DFT results

a free-standing (001) film of 4 cation layers cut from tetragonal (P42/nmc) ZrO2, indexed on a 3.6 × 3.6 × 5.2 Å cell, in-plane lattice relaxed, with areas as cut, bare by r2SCAN+rVV10 (remark: not checked against measurements; the film left that phase as it relaxed, and what it became depends on the search; the k-mesh can miss a band edge) → ionisation energy (mean of both faces) 8.40 eV, electron affinity (mean of both faces) 3.87 eV, computed band gap (counting any surface states) 4.54 eV
wurtzite GaN doped with 12.5% B on the cation sites, no applied stress, one quasirandom Ga<sub>42</sub>B<sub>6</sub>N<sub>48</sub> supercell, single-domain homogeneous reversal by way of the h-BN-type structure by r²SCAN (remark: not checked against measurements) → switching barrier 405.4 meV per formula unit, energy of the reversed state relative to the start, with the dopants left in place 1.2 meV per formula unit
dehydrated a-SiO<sub>2</sub> (strained, exposed Si sites, 1.4 free OH nm⁻²), N atom (in C9H17N2Zr; bonded to 2 C and Zr; N-C 1.44 to 1.45 Å, N-Zr 2.05 Å) of reacted ZrCp(NMe2)3 (split into C9H17N2Zr (on O) and C2H6N (on Si)), coverage 0.69 × 10¹⁴ cm⁻² by HSE06 ΔSCF on r2SCAN+rVV10 geometries (remark: not checked against measurements; one small patch, and a learned potential made the glass; the surface is metastable, as it has a lower form; other products may be lower) → core-level N 1s binding-energy shift (relative to N bonded to 2 C and Zr in gaseous ZrCp(NMe2)3) 0.31 eV
amorphous Al2O3 with 7.2 OH per nm², Br atom (bonded to Hf; one of 3 alike) of intact adsorbed HfBr4, coverage 0.90 per nm² by r2SCAN ΔSCF on r2SCAN+rVV10 geometries (remark: its lab check passed, but had no case like this; one small patch, and a learned potential made the glass; the surface is metastable, as it has a lower form; a bond of the surface opens) → core-level Br 3d5/2 binding energy (from the vacuum level of the adsorbate-free surface, calibrated to one measured line) 73.15 eV
pre-reaction complex of the gas-phase ligand exchange RhH(CO)4 + AlCl3 → RhCl(CO)4 + AlHCl2, spin-zero state by PW6B95-D3(BJ)//ωB97X-D3(BJ) (remark: not checked against measurements) → enthalpy at 298 K relative to the separated reactants -62.5 kJ/mol
gaseous Sc(N(CH3)2)3, p = 10 Pa, p(N<sub>2</sub>) = 100 Pa by r2SCAN-D4//PBE0-D3(BJ) (remark: not checked against measurements) → log10 of the equilibrium fraction of formula units that are monomers (100 °C) -10.0, log10 of the equilibrium fraction of formula units that are monomers (200 °C) -6.5, log10 of the equilibrium fraction of formula units that are monomers (300 °C) -4.2, log10 of the equilibrium fraction of formula units that are monomers (400 °C) -2.6
silicon-rich amorphous SiN:H containing 13 at.% hydrogen (modeled as Si<sub>52</sub>N<sub>56</sub>H<sub>16</sub>), reaction Si-N + HF → Si-F + H-N of one molecule with one Si-N bond, N bound to 3 Si is displaced from Si with 1 H and 3 N ligands, at a single representative 1.75 Å bond forming Si–N–Si angles of 108° and 125° by PBE0-D3(BJ) on r2SCAN+rVV10 geometries (remark: the same calculation in r2SCAN+rVV10 missed its lab check on reaction energies; the glass is a bond-switching model; the attacked bond doesn't fully break) → reaction energy (from the free gas and the empty glass, negative if favourable) 0.36 eV
dissociative (e,2e) ionization of gas-phase In(OSiH<sub>3</sub>) to In⁺ and neutral SiH<sub>3</sub>O by PBE0-D3(BJ)//ωB97X-D3(BJ) (remark: not checked against measurements) → thermochemical threshold energy at 0 K 10.08 eV
polar o-phase (Pca21) HfO<sub>2</sub> (110) film with 6 layers of metal ions and vacuum on both sides, polar c axis, bare surfaces by one-shot HSE06 on r2SCAN+rVV10 orbitals and geometries (remark: this method missed its lab check; the k-mesh can miss a band edge) → ionisation energy (from the bulk band edge, mean of both faces) 7.00 eV
aqueous cleavage of the Si-O bond of Si(OH)3-OC2H5 (a cluster model of deposited SiO2) by HF2⁻, 3 additional explicit water molecules, 1 M etchant, associative mechanism by LC-ωPBE-D3(BJ)/SMD//B3LYP-D4 (remark: this method missed its lab check; the change with temperature is unreliable) → log10 of the Eyring rate per bond in s⁻¹ (80 °C, 1 mol/L of etchant) 3.3
Pb single atom on pristine 1T-phase TiS<sub>2</sub> monolayer, free-standing, activated state for permeation through the membrane by r2SCAN+rVV10 → deformation energy of the sheet 4.63 eV
LiRh<sub>3</sub> (Imm2), r2SCAN-relaxed structure, a < c < b by HSE → product ρλ of resistivity and mean free path (constant mean free path, along a) 4.64 ×10⁻¹⁶ Ω m², product ρλ of resistivity and mean free path (constant mean free path, along b) 11.7 ×10⁻¹⁶ Ω m², product ρλ of resistivity and mean free path (constant mean free path, along c) 6.59 ×10⁻¹⁶ Ω m², product ρλ of resistivity and mean free path (constant mean free path, from the conductivity's mean over directions) 6.63 ×10⁻¹⁶ Ω m²
CH adsorbed on the Mo(321) surface by rev-vdW-DF2 → net Bader charge on the adsorbate -1.01 e, work function change on adsorption (one adsorbate per 1.11 nm²) -0.07 eV, highest harmonic wavenumber of the adsorbate 2891 cm-1
[TiO(H<sub>3</sub>SiO<sub>4</sub>)<sub>2</sub>(H<sub>2</sub>O)<sub>3</sub>] in water, distorted octahedral, singlet, ligand bound by 2 O, protonated at O ×6; ligand, in any protonation state: silicate by ωB97M-V/SMD//B3LYP-D4 with no outer waters → HOMO energy -10.625 eV, LUMO energy (may be a diffuse state) 0.425 eV, continuum solvation energy -261.4 kJ/mol, dipole moment 16.41 D
gaseous VO(OiPr)2⁻, triplet, anion of: diisopropoxooxovanadium by ωB97X-D3(BJ) → Hirshfeld charge on the V atom 0.33 e, Hirshfeld charge on the lone O on the central V -0.51 e, Hirshfeld charge on each isopropoxo ligand -0.41 e, Hirshfeld spin population on the V atom 1.93, Hirshfeld spin population on the lone O on the central V -0.07, Hirshfeld spin population on each isopropoxo ligand 0.07
4-layer stack of GaS in AbbA BccB CaaC AbbA stacking, stacking sequence read from the bottom up, capital letters denote anions by r2SCAN+rVV10 → lattice constant (fixed at the lone layer's) 3.576 Å
SiHF<sub>3</sub>* → SiF<sub>3</sub>* + H* on Co/Si-terminated CoSi(100) by r2SCAN+rVV10//rev-vdW-DF2 (remark: the same calculation in rev-vdW-DF2 missed its lab check; the slab's lower magnetic state isn't used) → activation barrier from the adsorbed reactant 0.23 eV, energy of the transition state relative to the gas-phase reactant -1.20 eV
bare TiN(100), reaction SiMe3(NMe2) → C5H14NSi* + H* (by C-H scission, with the H going to the surface's N; SiMe3(NMe2) = (dimethylamino)trimethylsilane), 1.16 nm² cell, gas at 10 Pa by transition-state theory on rev-vdW-DF2//r2SCAN+rVV10 (remark: this method missed its lab check on sticking probabilities; the product can fall back, so it assumes a further step that takes 1 s; with estimated vibrations) → log10 of the net rate per site in s⁻¹, ignoring competing reactions (150 °C) -16.3, log10 of the net rate per site in s⁻¹, ignoring competing reactions (250 °C) -16.3, log10 of the net rate per site in s⁻¹, ignoring competing reactions (350 °C) -16.3, log10 of the net rate per site in s⁻¹, ignoring competing reactions (450 °C) -16.2
gaseous ZrH2Cl, name: chlorodihydridozirconium by CCSD(T)//ωB97X-D3(BJ) (remark: not checked against measurements; a ground state's spin is unsure) → anion vertical detachment energy 1.19 eV
gas-phase ion-pair formation e⁻ + CH2=CHCN → CHCHCN⁺ (rearranged) + H⁻ + e⁻, parent molecule: acrylonitrile by CCSD(T)//ωB97X-D3(BJ) (remark: not checked against measurements) → thermochemical threshold energy at 0 K 13.11 eV
an adatom of Se on free-standing monolayer h-BN by rev-vdW-DF2 (remark: not checked against measurements) → binding energy of the free neutral atom to the sheet (positive if bound) 0.65 eV
ZrSi (Cmcm), Zr self-interstitial (Zr<sub>i</sub>) by PBEsol + transition-state theory with r2SCAN vibrations (remark: the same calculation in r2SCAN missed its lab check on diffusion in compounds; its lowest form is Zr on Si's site plus Si interstitial; a lower path may exist) → log10 of the defect's own diffusion coefficient in cm²/s at 300 °C (along a) -13.9
anatase TiO<sub>2</sub> co-doped with 4 Ga and 4 Ta on Ti sites per 8 formula units, minimum-energy configuration among those examined, at zero applied stress by DFT-LDA (remark: the same calculation in r2SCAN+rVV10 missed its lab check; these methods wrongly put other TiO2 phases below rutile) → energy relative to the rutile phase 30.2 meV per formula unit
In(acac)3 adsorbed on amorphous InGaZnO4 with 6.9 OH per nm², molecularly adsorbed at 0.43 per nm² by r2SCAN+rVV10 (remark: partly dissociated, with a bond stretched by over 18%; one small patch, and a learned potential made the glass; the surface is metastable, as it has a lower form; a bond of the surface opens) → deformation energy of the surface 1.93 eV, deformation energy of the adsorbate 2.11 eV, interaction energy of the deformed adsorbate and surface -6.07 eV, nonlocal dispersion term of the adsorption energy -1.01 eV
F-terminated Si(100)-(2×1) (one F per dimer atom), etch step (*Si)SnF3 + F2(g) → *SiF + SnF4(g) (F2 breaking the last Sn-Si back bond; once the site has reacted with 2 F2; Sn in place of the reacting Si atom), cell area 1.18 nm² by r2SCAN+rVV10 (remark: its k-points omit Γ, so the gap may be too wide; may include the relief of strain in an etched pit) → computed gap of the thin slab with its surface states (after the step, with any gaseous product gone) 1.56 eV
amorphous Si3N4 with 4.3 F and 4.3 NH per nm², band of the bend of NH bonded to two Si (mixed with the antisymmetric Si-N stretch of NH bonded to two Si; the higher in wavenumber of 2 such; 4 modes per cell), 1.2 nm² surface cell by GGA-PBEsol (remark: not checked against measurements; one small patch, and a learned potential made the glass) → infrared intensity (per cell, field normal to the surface) 31 km/mol
bare Ru(0001) surface, C atom (bonded to 2 O and C) of intact adsorbed tBuCOOH, coverage 0.99 × 10¹⁴ cm⁻² by PBEsol ΔSCF on r2SCAN+rVV10 geometries (remark: its lab check passed, but had no case like this) → core-level C 1s binding energy (from the Fermi level, calibrated to one measured line) 287.29 eV
B2H6 adsorbed on bare Cu(111), coverage 1.14 per nm², intact by r2SCAN+rVV10 → net Bader charge on the adsorbate -0.02 e, work function change on adsorption -0.44 eV
Mn at the Σ9 (221)[1-10] symmetric tilt grain boundary in fcc Rh, one solute atom per 0.87 nm² by RPBE (remark: only its sign in r2SCAN was checked against measurements) → Rice-Wang change in the work of separation per solute atom (negative if embrittling) (solute at its most stable site on either fracture surface) -0.10 eV
amorphous Ga-Zn mixed oxide with a molar Ga-to-Zn ratio of 1:1, O atom (bonded to 1 Ga and 3 Zn; 3.49 Å from the defect) at interstitial H (charge +1; as a hydroxyl; nearest metals Ga at 2.4 Å, Ga at 2.5 Å, Ga at 2.5 Å, Zn at 2.6 Å and Zn at 2.7 Å) by HSE06 on r2SCAN geometries (remark: such values missed their lab check; a learned potential made the glass) → quadrupole coupling C_Q of ¹⁷O 2.64 MHz
bixbyite In<sub>2</sub>O<sub>3</sub> (Ia-3), Nb substituting for In (Nb<sub>In</sub>), indium site of C2 point symmetry, charge q = +2, scattering from mobile carriers omitted, [defect] = 1 × 10²⁶ m⁻³ by PBEsol (partly with r2SCAN force constants) + T-matrix and Boltzmann transport (remark: the same calculation in r2SCAN missed its lab check on dopants that give free carriers) → mean phonon-defect scattering rate from the mass change alone (0.5 THz) 0.00062 ns⁻¹, mean phonon-defect scattering rate from the mass change alone (1 THz) 0.0099 ns⁻¹, mean phonon-defect scattering rate from the mass change alone (1.5 THz) 0.052 ns⁻¹, mean phonon-defect scattering rate from the mass change alone (2 THz) 0.18 ns⁻¹, mean phonon-defect scattering rate from the mass change alone (3 THz) 1.3 ns⁻¹, mean phonon-defect scattering rate from the mass change alone (4 THz) 4.4 ns⁻¹
gaseous SnF4(thf)⁻, doublet, in loosely held pieces, anion of: tetrafluoro(tetrahydrofuran)tin by ωB97X-D3(BJ) → Hirshfeld charge on the Sn atom 0.51 e, least positive Hirshfeld charge on one F atom -0.38 e, most positive Hirshfeld charge on one F atom -0.33 e, Hirshfeld spin population on the Sn atom 0.61, lowest Hirshfeld spin population on one F atom 0.04, highest Hirshfeld spin population on one F atom 0.15